{"formula": "a-SiO2 with 4.1 surface OH sites per nm²", "case": "etch step (*O)Si(OH)3 + H2O(g) + H2O(g) → *OH + H2O(g) + Si(OH)4(g) (H2O breaking the last Si-O back bond, with a second H2O as the proton's relay; once the site has reacted with 2 H2O), reacting Si initially has O nearest neighbors at 1.61, 1.61, 1.63 and 1.65 Å and loses its bond to the one at 1.63 Å, 1.45 nm² cell", "xc": "rev-vdW-DF2//r2SCAN+rVV10", "remark": "r2SCAN+rVV10 missed its lab check on barriers; a higher saddle may lie on the way; one patch of a glass that a learned potential made; one site of one small amorphous model; the surface is metastable, as it has a lower form", "ΔE‡ relative to the adsorbed reactants [eV]": 1.51, "E(TS) − E(separated reactants) [eV]": 0.18, "reverse barrier from the adsorbed products [eV]": 1.04, "overall energy barrier (largest increase from any state to a subsequent one, including desorption) [eV]": 1.97}